| Compound | Space group | Case | Method | Remark | Result |
|---|---|---|---|---|---|
| RbAuC2 | P4/mmm, tetragonal | - | TASK | - | median energy of optical transitions 6.538 eV |
| BaSrZn2Si2 | P4mm, tetragonal | - | LDA | doubtful: it includes the strain energy of another functional's geometry | E_form -0.39 eV/atom |
| VZnAlGa | Pmm2 | 2 + 2 superlattice | PET-OMAD-S (machine-learned potential) | - | compression modulus 123 GPa |
| Mg2Y3Zn | P-3m1, trigonal | - | r2SCAN | - | DOS within ~0.4 eV of E_F 0.895 states/eV per atom |
| HfSiC2 | Pmc21 | - | PET-MAD-S 1.6 (machine-learned potential) | - | Voigt–Reuss–Hill shear modulus 57.02 GPa; polycrystalline Young's modulus (Hill) 153.9 GPa; Poisson's ratio (Voigt–Reuss–Hill average) 0.349; aggregate compressional wave velocity V_P 5.720 km s⁻¹; speed of sound (shear waves, polycrystal) 2.752 km s⁻¹; elastic-constant Debye temperature T_D 394.6 K |
| Pt3Al | Pm-3m | - | PBEsol | - | DOS within ~0.4 eV of E_F 0.575 states/eV per atom |
| Ta4V2FeRu | P4/mmm, tetragonal | (1,1) superlattice | PET-OMat-S (machine-learned potential) | - | compression modulus 208 GPa |
| ZrSe2 | R3m, rhombohedral | - | optB88-vdW | - | elastic constant C33 35.55 GPa; elastic constant C44 5.93 GPa; Poisson's ratio (Voigt–Reuss–Hill average) 0.296 |
| Cr4Fe2AlGa | Pmmm, orthorhombic | (1,1) superlattice | r2SCAN | - | E_form 0.17 eV/atom |
| Ir2Pb3 | P-3m1 | - | r2SCAN | - | mass density 14.94 g cm⁻³; mean distance to the closest neighbouring atom 2.857 Å; lattice parameter a 4.600 Å; unit-cell edge length c 6.099 Å; average distance from Pb to its 6 nearest neighbors 2.944 Å |
| Pd4Ag2ZnHg | P4/mmm, tetragonal | (1,1) superlattice | MACE-MPA-0 (machine-learned potential) | - | atomic volume 16.6 Å³ per atom |
| GeSeS | Pmmn | 4 + 4 superlattice | evGW0@r²SCAN | - | calculated VBM–CBM gap 1.42 eV |
| NbVRu3Ge2 | R3m, rhombohedral | (2,2) superlattice | r2SCAN | - | atomic volume 15.2 Å³ per atom |
| CdTi2C | R-3m, rhombohedral | - | r²SCAN-L | - | E_form -0.62 eV/atom |
| Hf2CoNi | Amm2, orthorhombic | - | LDA | doubtful: it includes the strain energy of another functional's geometry | E_form -0.50 eV/atom |
| TaCo2 | Fd-3m, cubic | - | LDA | - | calculated VBM–CBM gap 0.00 eV |
| Mn2Al4GaGe | P-6m2, hexagonal | (1,1) superlattice | EV93 | - | DOS within ~0.4 eV of E_F 0.585 states/eV per atom; near-E_F spin polarization -37.82 %; largest atomic spin magnetic moment 1.709 μB |
| SrMgBi | I4/mmm, tetragonal | - | PBEsol | - | E_form -0.65 eV/atom |
| Cu2GeSTe2 | Imm2, orthorhombic | - | HSE06 | - | atomic volume 24.0 Å³ per atom |
| TaNbCr3Co | P2/m, monoclinic | (1,1) superlattice | PBEsol | - | mass density 10.31 g cm⁻³; mean distance to the closest neighbouring atom 2.511 Å; lattice parameter a 4.903 Å; lattice parameter b 4.723 Å; unit-cell edge length c 6.809 Å; lattice angle β of the conventional cell 92.92 ° |
| Zn2VSe2S2 | P-4, tetragonal | (2,2) superlattice | SCAN | doubtful: it includes the strain energy of another functional's geometry | E_form -0.75 eV/atom |
| Hf4Ga2BC | R3m, rhombohedral | (1,1) superlattice | MS-B86bl | doubtful: it includes the strain energy of another functional's geometry | E_form -0.59 eV/atom |
| FePd2Cu | P4/mmm, tetragonal | - | EAM (force field) | - | Voigt–Reuss–Hill shear modulus 47.32 GPa; polycrystalline Young's modulus (Hill) 129.6 GPa; elastic constant C11 245.5 GPa; elastic constant C12 105.4 GPa; elastic constant C13 150.6 GPa; elastic constant C33 181.6 GPa |
| CoNiInSb | Pmn21, orthorhombic | - | PBEsol+DMFT | - | highest long-lived on-site d-electron moment in the paramagnetic (PM) phase 0.201 μB; max. instantaneous d moment 1.398 μB; mass enhancement factor 1.372 |